Computed values

Ir in Fm3̄m, cubic, (111) cleavage with W replacing Ir atoms at the fracture plane, Γ_W = 3.91 nm⁻² (1 per 4 primitive 2D cells), cell charge q = 0, cleaved between atomic planes spaced by 2.22 Å by RPBE on rescaled r2SCAN geometries (remark: not checked against measurements) → change in unrelaxed cleavage energy per W atom with respect to the pristine crystal 0.63 eV, rigid-block cohesive strength estimated at the separation of maximum traction in r2SCAN 39.3 GPa, relative change in maximum cleavage stress with respect to the pristine crystal, estimated at the separation where the r²SCAN traction peaks 5.3 %